DFT results

[r2SCAN] B2 CoAl [No. 221]: density = 6.27 g/cm³, energy above competing phases = -98 meV/atom, cohesive energy = 4.70 eV/atom, states at Fermi level = 0.18 per eV per atom; vs measured: density 6.14 g/cm³ (B2, from lattice parameters)
[r²SCAN+rVV10, for the best-conducting or the mean polarisation] MgSn2S4 [Fd-3m]: energy of the lowest plasmon for the best-conducting or the mean polarisation = 1.21 eV
[r2SCAN] Y2Tc3Ru [No. 194]: shear modulus = 37 GPa, Young's modulus = 104 GPa
[Boltzmann equation in PET-MAD, on a structure that the potential relaxed and DFT didn't] CuCoO2 [R-3m], temperature: 300: share of the lattice thermal conductivity that is tunnelling between modes at 300 K by the Boltzmann equation in a learned potential = 0.14 %, share of the heat-carrying phonons' scattering that is by four-phonon collisions at 300 K by the Boltzmann equation in a learned potential = 10.5 %, free path beyond which half of the heat is carried at 300 K by the Boltzmann equation in a learned potential = 147.1 nm, lattice thermal conductivity along a at 300 K by the Boltzmann equation in a learned potential = 101.19 W/(m K), lattice thermal conductivity along b at 300 K by the Boltzmann equation in a learned potential = 101.19 W/(m K), lattice thermal conductivity along c at 300 K by the Boltzmann equation in a learned potential = 111.65 W/(m K)
[r²SCAN+rVV10] Li2TaNbO4 [No. 51]: energy of formation = -2.6 eV/atom
[evGW0] CsRbAl6Ge2Sb4 [No. 6]: calculated band gap = 0.7 eV
[r²SCAN+U] MgV2O4 [No. 88]: bulk modulus = 177 GPa
[r²SCAN, with HSE06's ε∞] Ti2Ta3V3O16 [No. 1]: highest vibration at Γ, with the longitudinal shift = 857 cm⁻¹, largest principal refractive index = 2.36
[r²SCAN+rVV10 with independent particles and HSE06's gap, where absorption reaches 1 per μm] Lu2CdS4 [No. 227], gap: HSE06, wavelength: 400, thickness: 500 (remark: 0.32 eV above the gap): photon energy at which absorption reaches 1 per μm = 2.44 eV
[r2SCAN] Zn2SiO4 [No. 31]: shear modulus = 37 GPa, Young's modulus = 99 GPa
[HSEsol] In2AlAsP3H3 [No. 36]: net moment = 0.0 μB/atom
[r²SCAN+rVV10] 3R-AgScO2: energy of formation = -2.5 eV/atom
[r2SCAN] RbNaMgCl4 [No. 26]: calculated band gap = 5.7 eV
[r2SCAN] Ta2Se [No. 12]: phonon-limited resistivity at 300 K = 88 μΩ cm
[r²SCAN, from the Fermi surface] LiTi3O4 [No. 12]: mean plasma frequency = 1.94 eV
[first-order quasi-harmonic phonons in HSE06 (with r²SCAN's k-mesh correction)] rutile GeO2: highest thermal expansion in any direction at 300 K by HSE06 = 6.9 10⁻⁶/K
[r²SCAN+rVV10] Re2SeS3 [P-1], (100) surface: ionization energy = 5.9 eV
[r²SCAN+U] Li2TiMoO6 [No. 146]: net moment = 0.0 μB/atom
[r2SCAN] V3Os5CuGe [No. 160]: energy of formation = -0.2 eV/atom
[r²SCAN+rVV10, for the best-conducting or the mean polarisation] InSn4Sb7 [No. 164]: energy of the lowest plasmon for the best-conducting or the mean polarisation = 14.68 eV
[r²SCAN+rVV10] Cs2MgCdBr6 [Fm-3m], (211) surface: surface energy = 0.3 J/m2
[r2SCAN] tetragonal GeP [I4mm]: bulk modulus = 86 GPa
[r2SCAN] AgGaTeS [No. 33]: net moment = 0.0 μB/atom
[r2SCAN] RaTiO3 [P4mm]: electronic permittivity by r2SCAN = 5.18